Calculated properties

- monoclinic Cu2SiS3: r2SCAN formation energy per atom -0.6 eV atom⁻¹
- Al3ScN4 (Cm): r2SCAN formation energy per atom -1.6 eV atom⁻¹
- Y3GaS2 (C2/m): HSE06 formation energy per atom -1.7 eV atom⁻¹
- Tl2PdSe2 (Pbam): r2SCAN+rVV10 formation energy per atom -0.4 eV atom⁻¹
- Pb3GeO5 (P21): r2SCAN+rVV10 formation energy per atom -1.5 eV atom⁻¹
- YCo3 (Cmcm): r2SCAN formation energy per atom -0.1 eV atom⁻¹
- AgLa3O (Cmcm): r2SCAN+rVV10 formation energy per atom -1.3 eV atom⁻¹
- AlFe3Sc2 (P63/mmc): r2SCAN formation energy per atom -0.3 eV atom⁻¹